First-principles data

According to r²SCAN, the (102) Sn₂Pd₂Sc surface (space group Pmmn) has a surface energy of 1.07 J m-2.
According to PBEsol, the (022̄1) Ni₆HfSi₄ surface (space group R3̄m) (spin-restricted) has a surface energy of 2.04 J m-2.
According to r²SCAN+rVV10, the (122) GaCdSbTe surface (space group Pmn2₁) has a surface energy of 0.50 J m-2.
At the r²SCAN level, the (101̄0) InSiO₃ surface (space group P3̄1m) shows a surface energy of 0.96 J m-2.
At the r²SCAN level, the (012) surface of K2AgVS4 (space group Fddd) shows a surface energy of 0.21 J m-2.
At the r²SCAN level, the (112̄2) Zr₆N surface (space group P3̄m1) shows a surface energy of 1.92 J m-2.
At the PBEsol level, the (0001) surface of Sc8Ti9RhB36 (space group R-3m) shows a surface energy of 3.31 J m-2.
According to r²SCAN, the (101) CrMo₁₂Si₂₃ surface (space group P1) has a surface energy of 2.02 J m-2.
According to r²SCAN, the (211) NiIr₂Si surface (space group I4/mcm) has a surface energy of 2.62 J m-2.
At the r²SCAN+U+rVV10 level, the (103) tetragonal spinel Mn₂CoO₄ surface (remark: may be polar) shows a surface energy of 1.46 J m-2.
At the r²SCAN level, the (112̄3) InY₃O₆ surface (space group R3̄) shows a surface energy of 1.34 J m-2.
At the r²SCAN level, the (101̄1) Ag₅Sr surface (space group P6/mmm) shows a surface energy of 0.87 J m-2.
According to r²SCAN, the (221) pyrite-type FeSe₂ surface (spin-restricted) has a surface energy of 1.17 J m-2.
At the r²SCAN level, the (011̄1) TaZrN surface (space group P3m1) shows a surface energy of 1.97 J m-2.
According to r²SCAN, the (331) InPtMg surface (space group F4̄3m) has a surface energy of 1.00 J m-2.
At the r²SCAN+rVV10 level, the (112̄0) CoCaOS surface (space group P6₃mc) shows a surface energy of 1.10 J m-2.
According to r²SCAN, the (101̄) TiMn₁₆Si₁₅O₄₈ surface (space group P1) has a surface energy of 0.85 J m-2.
According to r²SCAN, the (10-3) surface of Bi3SbS6 (space group P21/m) has a surface energy of 0.18 J m-2.
According to r²SCAN+rVV10, the (120) surface of Zn5Te4Se (space group I-4) has a surface energy of 0.46 J m-2.
According to r²SCAN+rVV10, the (103) InCdBr₃ surface (space group Pnma) has a surface energy of 0.24 J m-2.
At the r²SCAN+rVV10 level, the (112̄) Bi₇Ge₈TaTe₂₀ surface (space group Cm) shows a surface energy of 0.38 J m-2.
According to r²SCAN, the (203̄) Zr₅O₂N₅ surface (space group C2/m) has a surface energy of 1.56 J m-2.
According to PBEsol, the (114) Ga₅Pd₂Sc₅ surface (space group Immm) has a surface energy of 1.44 J m-2.
According to r²SCAN+rVV10, the (100) Bi₂ZnSr surface (space group I4/mmm) has a surface energy of 0.62 J m-2.